Ag2ZnSiTe4 (I-4, No. 82), temperature: 900, bands: hse06, carriers: holes, doping: 19 / perturbation theory (r2SCAN) / electronic permittivity, as AMSET was given it 9.2
(0 1 0)-oriented AgCd2GaSe2S2 surface (Cm, No. 8) / r2SCAN+rVV10 / ionization energy 5.82 eV
ThRuC2 (Amm2, No. 38) / r2SCAN+rVV10 / formation energy -0.30 eV per atom
AgScO2 (P2/c, No. 13) / r2SCAN / bulk modulus 133 GPa